Computed values

With HSE06@PBE, we obtain for a (110) slab of cadmium(II) telluride (approximately 9 Å thick) an electron affinity of 3.53 eV.
With LDA, we obtain for a (11-20) film of RbSrCO3F (about 8 Å thick) an electron affinity of 2.11 eV.